Relaxed structures from a DFT study of Cr on Si's site at the Lomer edge dislocation in Si (Fd-3m)

They can include metastable forms and reference structures, such as a clean host or a free molecule. Learned potentials proposed many of the starting structures, and made any amorphous part.

The defect in the dipole's cell (CrSi559, net moment 2.4 μB), relaxed in r2SCAN:
560
Lattice="19.118 -19.3038 -1.9265 19.1181 19.3038 1.9234 0 0 15.3992" pbc="T T T"
Si 29.315 -4.58 -0.066
Si 19.208 -17.247 0
Si 21.221 -15.863 -0.001
Si 17.4 -15.836 0.003
Si 15.892 -11.686 -0.002
Si 19.63 -11.739 -0.002
Si 23.47 -11.729 -0.002
Si 12.125 -11.565 -0.002
Si 25.447 -10.362 -0.003
Si 10.195 -10.297 -0.001
Si 14.049 -10.298 -0.001
Si 17.781 -10.322 -0.002
Si 21.55 -10.343 -0.002
Si 8.272 -6.475 0
Si 12.11 -6.475 0
Si 15.818 -6.312 -0.001
Si 19.52 -6.194 -0.001
Si 23.389 -6.164 -0.001
Si 27.351 -6.021 -0.006
Si 31.276 -6.023 -0.005
Si 10.192 -5.238 0
Si 6.492 -5.023 0.001
Si 13.893 -5.023 0
Si 17.57 -4.813 -0.002
Si 21.383 -4.804 -0.003
Si 25.272 -4.732 -0.013
Si 33.355 -4.734 -0.013
Si 9.001 -1.243 0
Si 11.381 -1.243 0
Si 5.418 -0.762 0.001
Si 14.963 -0.761 -0.001
Si 1.556 -0.706 0.001
Si 18.829 -0.705 0
Si 22.697 -0.662 -0.002
Si 35.929 -0.662 -0.003
Si 26.597 -0.544 -0.023
Si 32.031 -0.545 -0.023
Si 18.852 -18.592 1.923
Si 17.586 -14.484 1.926
Si 21.399 -14.493 1.924
Si 19.534 -13.104 1.925
Si 23.397 -13.131 1.923
Si 15.824 -13 1.922
Si 10.192 -9.017 1.925
Si 14.046 -9.015 1.924
Si 17.779 -8.986 1.924
Si 21.549 -8.953 1.923
Si 25.447 -8.93 1.924
Si 29.312 -8.911 1.918
Si 8.262 -7.75 1.925
Si 12.124 -7.749 1.925
Si 15.89 -7.625 1.924
Si 19.622 -7.562 1.923
Si 23.464 -7.566 1.922
Si 27.366 -7.474 1.914
Si 10.191 -3.992 1.925
Si 6.583 -3.722 1.925
Si 13.798 -3.721 1.924
Si 17.378 -3.457 1.923
Si 21.206 -3.432 1.921
Si 25.156 -3.339 1.915
Si 33.471 -3.342 1.916
Si 29.315 -3.106 1.875
Si 8.504 -2.476 1.925
Si 11.879 -2.476 1.925
Si 4.989 -2.096 1.925
Si 15.394 -2.094 1.924
Si 19.191 -2.049 1.923
Si 23.05 -2.017 1.92
Si 35.577 -2.018 1.919
Si 27.047 -1.886 1.902
Si 31.582 -1.887 1.902
Si 7.941 1.9 1.925
Si 12.442 1.9 1.925
Si 3.945 2.026 1.926
Si 16.44 2.025 1.925
Si 20.298 2.056 1.925
Si 24.087 2.104 1.929
Si 34.541 2.105 1.928
Si 27.629 2.456 1.909
Si 31.001 2.457 1.91
Si 10.191 3.119 1.925
Si 6.047 3.349 1.925
Si 14.337 3.348 1.925
Si 18.285 3.439 1.926
Si 22.11 3.466 1.929
Si 25.709 3.708 1.921
Si 32.922 3.709 1.919
Si 29.315 3.976 1.917
Si 8.258 7.493 1.924
Si 12.129 7.492 1.924
Si 16.035 7.573 1.925
Si 19.876 7.563 1.925
Si 23.613 7.616 1.923
Si 27.38 7.739 1.922
Si 10.193 8.939 1.922
Si 14.058 8.94 1.924
Si 17.955 8.958 1.925
Si 21.726 8.98 1.924
Si 25.458 9.005 1.924
Si 23.684 12.991 1.924
Si 16.119 13.138 1.926
Si 19.984 13.107 1.926
Si 18.124 14.498 1.923
Si 21.934 14.488 1.924
Si 19.203 -17.25 3.848
Si 21.217 -15.865 3.847
Si 17.391 -15.844 3.847
Si 15.891 -11.687 3.848
Si 19.63 -11.737 3.848
Si 23.47 -11.729 3.849
Si 12.124 -11.567 3.849
Si 25.447 -10.362 3.849
Si 10.195 -10.298 3.85
Si 14.048 -10.3 3.849
Si 17.78 -10.323 3.848
Si 21.551 -10.343 3.848
Si 8.271 -6.474 3.85
Si 12.111 -6.474 3.849
Si 15.821 -6.311 3.848
Si 19.526 -6.193 3.847
Si 23.395 -6.162 3.846
Si 27.352 -6.024 3.839
Si 31.275 -6.026 3.839
Si 10.192 -5.238 3.85
Si 13.895 -5.022 3.849
Si 17.575 -4.813 3.848
Si 21.392 -4.803 3.846
Si 25.286 -4.733 3.843
Si 33.34 -4.735 3.843
Si 29.313 -4.555 3.828
Si 9 -1.242 3.849
Si 11.381 -1.243 3.85
Si 14.968 -0.762 3.849
Si 1.545 -0.708 3.85
Si 18.84 -0.707 3.848
Si 22.717 -0.667 3.846
Si 35.909 -0.668 3.846
Si 26.661 -0.551 3.839
Si 31.968 -0.552 3.839
Si 7.546 0.549 3.849
Si 12.836 0.549 3.849
Si 3.606 0.671 3.85
Si 16.778 0.671 3.849
Si 20.656 0.711 3.848
Si 24.529 0.765 3.847
Si 34.101 0.765 3.845
Si 28.124 1.236 3.843
Si 30.507 1.235 3.844
Si 10.193 4.58 3.85
Si 6.172 4.747 3.849
Si 25.611 5.011 3.845
Si 33.015 5.012 3.844
Si 29.314 5.223 3.843
Si 8.232 6.045 3.849
Si 12.153 6.044 3.849
Si 23.685 6.303 3.848
Si 27.396 6.463 3.847
Si 31.233 6.463 3.846
Si 21.726 10.316 3.85
Si 25.457 10.289 3.849
Si 16.042 11.735 3.849
Si 19.883 11.739 3.85
Si 23.615 11.678 3.849
Si 12.141 11.829 3.841
Si 22.122 15.845 3.849
Si 18.299 15.869 3.848
Si 20.314 17.253 3.848
Si 6.49 -5.023 3.85
Si 5.413 -0.763 3.85
Si 14.213 4.746 3.85
Si 18.106 4.809 3.85
Si 21.92 4.818 3.852
Si 16.107 6.171 3.85
Si 19.972 6.197 3.851
Si 17.957 10.348 3.85
Si 14.06 10.372 3.851
Si 18.852 -18.593 5.773
Si 17.585 -14.485 5.769
Si 21.398 -14.495 5.771
Si 19.533 -13.106 5.771
Si 23.396 -13.133 5.772
Si 15.823 -13.001 5.773
Si 10.192 -9.017 5.774
Si 14.047 -9.014 5.773
Si 17.78 -8.985 5.772
Si 21.552 -8.951 5.772
Si 25.451 -8.924 5.772
Si 29.312 -8.914 5.772
Si 8.262 -7.749 5.775
Si 12.124 -7.749 5.774
Si 15.891 -7.624 5.773
Si 19.625 -7.561 5.772
Si 23.468 -7.563 5.772
Si 27.377 -7.467 5.772
Si 10.191 -3.992 5.774
Si 6.582 -3.721 5.775
Si 13.799 -3.721 5.774
Si 17.381 -3.457 5.772
Si 21.211 -3.433 5.772
Si 25.162 -3.341 5.772
Si 33.466 -3.343 5.772
Si 29.315 -3.107 5.772
Si 8.503 -2.476 5.774
Si 11.879 -2.476 5.775
Si 4.987 -2.096 5.775
Si 15.396 -2.095 5.773
Si 19.195 -2.05 5.773
Si 23.055 -2.018 5.772
Si 35.571 -2.019 5.772
Si 27.057 -1.892 5.772
Si 31.572 -1.892 5.772
Si 7.94 1.9 5.774
Si 12.443 1.9 5.774
Si 3.942 2.024 5.774
Si 16.443 2.024 5.774
Si 20.304 2.053 5.773
Si 24.103 2.093 5.773
Si 34.525 2.095 5.771
Si 27.628 2.466 5.771
Si 31.002 2.466 5.772
Si 10.191 3.118 5.774
Si 6.045 3.349 5.774
Si 14.339 3.347 5.774
Si 18.289 3.437 5.774
Si 22.119 3.458 5.774
Si 25.708 3.713 5.773
Si 32.922 3.714 5.771
Si 29.315 3.984 5.772
Si 8.259 7.494 5.774
Si 12.128 7.494 5.774
Si 16.035 7.573 5.776
Si 19.875 7.565 5.775
Si 23.615 7.615 5.774
Si 27.381 7.737 5.773
Si 10.194 8.942 5.771
Si 14.058 8.94 5.776
Si 17.954 8.959 5.775
Si 21.727 8.979 5.774
Si 25.46 9.004 5.774
Si 23.681 12.992 5.774
Si 16.112 13.139 5.773
Si 19.978 13.108 5.774
Si 18.115 14.498 5.773
Si 21.929 14.488 5.773
Si 19.208 -17.248 7.696
Si 21.22 -15.864 7.696
Si 17.4 -15.837 7.693
Si 15.892 -11.687 7.698
Si 19.629 -11.739 7.696
Si 23.47 -11.73 7.695
Si 12.125 -11.565 7.698
Si 25.447 -10.363 7.695
Si 10.195 -10.298 7.699
Si 14.049 -10.299 7.698
Si 17.78 -10.323 7.697
Si 21.55 -10.344 7.696
Si 8.271 -6.474 7.699
Si 12.111 -6.474 7.699
Si 15.821 -6.311 7.697
Si 19.526 -6.193 7.697
Si 23.395 -6.162 7.698
Si 27.352 -6.025 7.705
Si 31.275 -6.026 7.705
Si 10.192 -5.238 7.699
Si 6.49 -5.023 7.699
Si 13.895 -5.022 7.698
Si 17.575 -4.814 7.697
Si 21.392 -4.803 7.698
Si 25.286 -4.733 7.701
Si 33.34 -4.735 7.701
Si 29.313 -4.555 7.716
Si 9 -1.242 7.699
Si 11.381 -1.243 7.699
Si 5.413 -0.763 7.699
Si 14.968 -0.762 7.698
Si 1.545 -0.708 7.699
Si 18.84 -0.707 7.697
Si 22.716 -0.667 7.698
Si 35.909 -0.668 7.697
Si 26.661 -0.551 7.705
Si 31.968 -0.552 7.705
Si 7.546 0.549 7.699
Si 12.836 0.549 7.699
Si 3.606 0.671 7.699
Si 16.779 0.671 7.699
Si 20.656 0.711 7.698
Si 24.529 0.765 7.699
Si 34.101 0.765 7.697
Si 28.124 1.236 7.699
Si 30.507 1.235 7.7
Si 10.192 4.58 7.699
Si 6.173 4.747 7.698
Si 14.213 4.746 7.699
Si 18.107 4.807 7.698
Si 21.921 4.817 7.695
Si 25.611 5.011 7.7
Si 33.015 5.012 7.699
Si 29.313 5.223 7.701
Si 8.232 6.046 7.698
Si 12.152 6.045 7.699
Si 16.108 6.169 7.699
Si 19.973 6.196 7.697
Si 23.686 6.302 7.699
Si 27.396 6.463 7.699
Si 31.233 6.463 7.698
Si 17.954 10.349 7.699
Si 21.724 10.317 7.698
Si 25.456 10.289 7.698
Si 14.055 10.379 7.699
Si 16.038 11.739 7.699
Si 19.88 11.74 7.699
Si 23.614 11.679 7.698
Si 12.129 11.837 7.699
Si 22.119 15.844 7.698
Si 18.294 15.868 7.698
Si 20.31 17.252 7.698
Si 18.864 -18.59 9.621
Si 17.586 -14.485 9.621
Si 21.399 -14.494 9.622
Si 19.534 -13.105 9.622
Si 23.397 -13.131 9.621
Si 15.824 -13 9.623
Si 10.192 -9.017 9.623
Si 14.046 -9.014 9.623
Si 17.779 -8.986 9.621
Si 21.548 -8.954 9.62
Si 25.446 -8.93 9.62
Si 29.312 -8.911 9.626
Si 8.262 -7.75 9.624
Si 12.124 -7.749 9.623
Si 15.891 -7.625 9.622
Si 19.622 -7.562 9.621
Si 23.464 -7.567 9.622
Si 27.366 -7.474 9.63
Si 10.191 -3.992 9.624
Si 6.583 -3.722 9.624
Si 13.798 -3.722 9.623
Si 17.378 -3.457 9.622
Si 21.206 -3.432 9.622
Si 25.156 -3.34 9.628
Si 33.471 -3.342 9.629
Si 8.504 -2.476 9.624
Si 11.879 -2.476 9.624
Si 4.989 -2.096 9.624
Si 15.394 -2.094 9.623
Si 19.191 -2.049 9.623
Si 23.05 -2.017 9.624
Si 35.577 -2.018 9.624
Si 27.047 -1.886 9.642
Si 31.582 -1.887 9.642
Si 7.941 1.9 9.623
Si 12.442 1.9 9.623
Si 3.945 2.025 9.623
Si 16.44 2.025 9.623
Si 20.298 2.055 9.622
Si 24.086 2.104 9.616
Si 34.541 2.105 9.615
Si 27.628 2.456 9.634
Si 31.001 2.456 9.634
Si 10.191 3.118 9.623
Si 6.047 3.349 9.623
Si 14.337 3.348 9.624
Si 18.286 3.438 9.623
Si 22.11 3.465 9.619
Si 25.708 3.708 9.625
Si 32.922 3.708 9.624
Si 29.315 3.976 9.627
Si 8.258 7.494 9.624
Si 12.128 7.493 9.624
Si 16.035 7.572 9.622
Si 19.877 7.562 9.622
Si 23.613 7.616 9.623
Si 27.38 7.739 9.622
Si 10.193 8.942 9.626
Si 14.058 8.94 9.622
Si 17.955 8.957 9.623
Si 21.726 8.979 9.623
Si 25.458 9.005 9.623
Si 23.681 12.992 9.623
Si 16.112 13.139 9.625
Si 19.978 13.108 9.623
Si 18.115 14.498 9.624
Si 21.929 14.488 9.623
Si 29.315 -3.107 9.669
Si 19.209 -17.247 11.548
Si 21.221 -15.864 11.547
Si 17.398 -15.839 11.547
Si 15.893 -11.686 11.547
Si 19.63 -11.739 11.547
Si 23.47 -11.729 11.546
Si 12.125 -11.565 11.548
Si 25.446 -10.363 11.547
Si 10.195 -10.297 11.549
Si 14.049 -10.298 11.548
Si 17.781 -10.322 11.547
Si 21.55 -10.343 11.547
Si 8.272 -6.475 11.549
Si 12.11 -6.475 11.548
Si 15.818 -6.312 11.547
Si 19.521 -6.194 11.545
Si 23.388 -6.164 11.544
Si 10.192 -5.238 11.549
Si 6.492 -5.023 11.549
Si 13.893 -5.022 11.548
Si 17.57 -4.813 11.547
Si 21.383 -4.804 11.547
Si 9.001 -1.243 11.548
Si 11.381 -1.243 11.549
Si 5.418 -0.762 11.549
Si 14.963 -0.761 11.547
Si 1.556 -0.706 11.548
Si 18.829 -0.705 11.546
Si 22.696 -0.662 11.546
Si 35.929 -0.663 11.546
Si 7.548 0.55 11.548
Si 12.834 0.55 11.548
Si 3.612 0.672 11.548
Si 16.772 0.672 11.548
Si 20.644 0.713 11.547
Si 24.502 0.781 11.538
Si 34.126 0.78 11.537
Si 10.192 4.58 11.548
Si 6.173 4.747 11.548
Si 14.213 4.746 11.549
Si 18.106 4.809 11.548
Si 21.92 4.816 11.547
Si 25.61 5.011 11.549
Si 33.016 5.012 11.547
Si 29.313 5.227 11.548
Si 8.232 6.045 11.549
Si 12.153 6.044 11.549
Si 16.107 6.171 11.548
Si 19.973 6.196 11.548
Si 23.684 6.303 11.548
Si 27.394 6.464 11.547
Si 31.235 6.464 11.547
Si 17.957 10.347 11.547
Si 21.726 10.316 11.547
Si 25.456 10.289 11.547
Si 14.06 10.372 11.547
Si 16.042 11.735 11.549
Si 19.883 11.739 11.548
Si 23.615 11.678 11.547
Si 22.122 15.845 11.548
Si 18.299 15.869 11.549
Si 20.314 17.253 11.548
Si 27.351 -6.021 11.55
Si 31.276 -6.023 11.551
Si 25.272 -4.732 11.556
Si 33.354 -4.734 11.557
Si 29.314 -4.579 11.61
Si 26.596 -0.544 11.567
Si 32.03 -0.545 11.567
Si 28.117 1.208 11.555
Si 30.513 1.207 11.556
Si 12.141 11.829 11.556
Si 18.864 -18.59 13.474
Si 17.586 -14.485 13.473
Si 21.399 -14.493 13.472
Si 19.534 -13.105 13.473
Si 23.397 -13.131 13.472
Si 15.824 -13 13.472
Si 10.192 -9.017 13.473
Si 14.047 -9.014 13.473
Si 17.78 -8.985 13.472
Si 21.55 -8.952 13.472
Si 25.449 -8.928 13.472
Si 29.312 -8.912 13.472
Si 8.262 -7.749 13.474
Si 12.125 -7.749 13.474
Si 15.891 -7.624 13.473
Si 19.623 -7.561 13.472
Si 23.465 -7.564 13.472
Si 27.369 -7.473 13.472
Si 10.191 -3.993 13.474
Si 6.59 -3.723 13.474
Si 13.792 -3.723 13.473
Si 17.359 -3.458 13.472
Si 21.159 -3.436 13.471
Si 25.049 -3.326 13.471
Si 33.578 -3.329 13.472
Cr 29.314 -2.899 13.472
Si 8.507 -2.476 13.474
Si 11.876 -2.476 13.474
Si 5 -2.095 13.474
Si 15.383 -2.093 13.473
Si 19.164 -2.049 13.473
Si 22.985 -2.022 13.472
Si 35.642 -2.024 13.471
Si 26.909 -1.914 13.471
Si 31.718 -1.917 13.472
Si 7.942 1.9 13.474
Si 12.442 1.9 13.474
Si 3.945 2.026 13.474
Si 16.44 2.025 13.473
Si 20.297 2.055 13.473
Si 24.089 2.101 13.472
Si 34.538 2.102 13.471
Si 27.631 2.46 13.471
Si 30.999 2.46 13.472
Si 10.191 3.119 13.474
Si 6.047 3.349 13.473
Si 14.337 3.348 13.474
Si 18.285 3.439 13.474
Si 22.112 3.464 13.474
Si 25.708 3.708 13.473
Si 32.922 3.708 13.471
Si 29.315 3.981 13.472
Si 8.258 7.493 13.474
Si 12.129 7.492 13.474
Si 16.035 7.573 13.473
Si 19.876 7.563 13.473
Si 23.613 7.616 13.473
Si 27.38 7.739 13.472
Si 10.193 8.938 13.475
Si 14.058 8.94 13.474
Si 17.955 8.958 13.474
Si 21.725 8.98 13.473
Si 25.458 9.005 13.473
Si 23.684 12.991 13.472
Si 16.119 13.137 13.472
Si 19.984 13.107 13.472
Si 18.124 14.498 13.474
Si 21.934 14.488 13.473
Si 7.549 0.55 15.399
Si 12.834 0.55 15.399
Si 3.612 0.673 15.4
Si 16.773 0.673 15.399
Si 20.644 0.714 15.4
Si 24.503 0.781 15.408
Si 34.127 0.781 15.406
Si 28.117 1.208 15.387
Si 30.513 1.207 15.388
Si 10.193 4.58 15.399
Si 6.172 4.747 15.399
Si 14.213 4.746 15.399
Si 18.106 4.809 15.399
Si 21.921 4.817 15.399
Si 25.61 5.011 15.396
Si 33.016 5.012 15.394
Si 29.313 5.227 15.395
Si 8.232 6.045 15.399
Si 12.153 6.044 15.399
Si 16.107 6.171 15.399
Si 19.973 6.197 15.399
Si 23.684 6.303 15.398
Si 27.394 6.464 15.397
Si 31.235 6.464 15.396
Si 17.956 10.349 15.399
Si 21.725 10.317 15.398
Si 25.456 10.289 15.398
Si 14.058 10.375 15.399
Si 16.041 11.737 15.399
Si 19.882 11.74 15.398
Si 23.614 11.679 15.398
Si 12.138 11.83 15.399
Si 22.142 15.843 15.398
Si 18.347 15.866 15.398
Si 20.342 17.253 15.398
